Simulation summary

Q: What does DFT-r2SCAN give for Ir1 O12 Yb6 [R-3, rhombohedral]?
A: The 5d orbital population per Yb atom (occupied states) is 1.1, the DOS-weighted average of E − E_VBM over occupied Yb 5d states is -3.31 eV, the 4f orbital population per Yb atom (occupied states) is 13.1, the DOS-weighted average of E − E_VBM over occupied Yb 4f states is -1.51 eV, the 5d orbital population per Ir atom (occupied states) is 6.1 and the DOS-weighted average of E − E_VBM over occupied Ir 5d states is -5.10 eV.

Task: estimate the DFT-r2SCAN result for P2 Ta1 Ti1 [P-3m1, trigonal].
Answer: 3d orbital population per Ti atom (occupied states) 3.0, occupied Ti 3d band center relative to the Fermi level -2.30 eV, 5d orbital population per Ta atom (occupied states) 4.1, occupied Ta 5d band center relative to the Fermi level -3.23 eV, 3p orbital population per P atom (occupied states) 3.7 and occupied P 3p band center relative to the Fermi level -4.03 eV

Task: estimate the DFT-r2SCAN result for CaMg3Pd4 [P4/mmm].
Answer: 4d orbital population per Pd atom (occupied states) 9.7 and occupied Pd 4d band center relative to the Fermi level -3.14 eV

Q: What does r2SCAN+rVV10 give for Cu1 P1 Rb1 S4 [I4/mcm, tetragonal]?
A: The 4p orbital population per Rb atom (occupied states) is 6.0, the DOS-weighted average of E − E_VBM over occupied Rb 4p states is -10.63 eV, the 3d orbital population per Cu atom (occupied states) is 9.5, the DOS-weighted average of E − E_VBM over occupied Cu 3d states is -2.84 eV, the 3p orbital population per P atom (occupied states) is 2.8 and the 3p orbital population per S atom (occupied states) is 4.7.